Calculated properties

With r²SCAN+rVV10, we obtain for the reaction HfCp(NMe2)3 → Hf(C5H5)(NMe2)2* + NMe2* (opening one of the surface's Si-O bonds; HfCp(NMe2)3 = (cyclopentadienyl)tris(dimethylamido)hafnium) on dried amorphous SiO2, with strained, exposed Si and 1.4 free OH per nm² (1.45 nm² cell) (remark: this method missed its lab check on barriers; a lower path may exist; an unconfirmed saddle; one patch of a glass that a learned potential made; the slab has a lower form) a transition-state energy (relative to the separated reactants) of -2.31 eV.
With HSE06-D3(BJ)//r²SCAN+rVV10, we obtain for the reaction N-H* + MoCl5 → N-MoCl4* + HCl at a full inhibitor layer of pinacolborane (bound by HBpin + H* → BC6H12O2* + H2; 1.7 per nm²) on amorphous Si3N4 with 4.3 NH2 and 4.3 NH per nm² (1.16 nm² cell) (remark: not checked against measurements; its edge-sharing tetrahedra may be unusually reactive; one patch of a glass that a learned potential made; the slab has a lower form) a transition-state energy (relative to the separated reactants) of 0.15 eV and a shift of the transition-state energy by the inhibitor (inhibited less uninhibited surface, each at its best site) of 1.41 eV.
With rev-vdW-DF2//r²SCAN+rVV10, we obtain for the reaction Ru(EtCp)2 → Ru(EtCp)* + EtCp* (Ru(EtCp)2 = bis(ethylcyclopentadienyl)ruthenium) at a full inhibitor layer of 3-hexyne (bound by hexyne → C6H9* + ½ H2; 3.4 per nm²) on bare W(110) slab (surface cell area 1.48 nm²) (remark: not checked against measurements; from a constrained structure, not a true saddle; its electronic state is in doubt) a transition-state energy (relative to the separated reactants) of 8.44 eV, an activation barrier (from the adsorbed state) of 9.11 eV and a shift of the transition-state energy by the inhibitor (inhibited less uninhibited surface, each at its best site) of 11.33 eV.
Calculations on the reaction Ru(EtCp)2 → C14H17Ru* + H* (by C-H scission; Ru(EtCp)2 = bis(ethylcyclopentadienyl)ruthenium) at a full inhibitor layer of pentanenitrile (bound by BuCN → C5H8N* + ½ H2; 2.5 per nm²) on bare Ru(0001) slab (surface cell area 1.57 nm²) with r²SCAN+rVV10 (remark: not checked against measurements; an unconfirmed saddle) yield a transition-state energy (relative to the separated reactants) of 0.05 eV, an activation barrier (from the adsorbed state) of 1.00 eV and a shift of the transition-state energy by the inhibitor (inhibited less uninhibited surface, each at its best site) of 2.34 eV.